First-principles data

Task: estimate the r²SCAN result for tetragonal SrWO4(001) (11.8 Å film).
Answer: surface energy 0.54 J/m2

Task: estimate the PET-OMat-S (machine-learned potential) result for ε-Cu3Sn(100) (Pmmn) (8.5 Å film).
Answer: surface energy 0.96 J/m2

Task: estimate the GGA-PBEsol result for YScIn2N4(11-20) (R-3m) (5.0 Å film).
Answer: surface energy 2.21 J/m2

Q: What does LDA give for GdYN2(110) (P4/mmm) (9.8 Å film) (remark: doubtful: it includes the strain energy of another functional's geometry)?
A: The surface energy is 1.18 J/m2.

Q: What does SevenNet-l3i5 (machine-learned potential) give for the (110) surface of PdIn (Pm-3m) (9.2 Å film)?
A: The surface energy is 0.52 J/m2.

Q: What does r2SCAN+rVV10 give for ordered PbS0.25Se0.75(110) (P4/mmm) (15.1 Å film) (remark: doubtful: it includes the strain energy of another functional's geometry)?
A: The surface energy is 0.38 J/m2.

Q: What does PET-MAD-S 1.6 (machine-learned potential) give for YNi2B2C(100) (I4/mmm) (5.3 Å film)?
A: The surface energy is 2.31 J/m2.

Task: estimate the GGA-PBE result for InGaNAs(11-20) (P3m1) (7.1 Å film) (remark: doubtful: it includes the strain energy of another functional's geometry).
Answer: surface energy -0.29 J/m2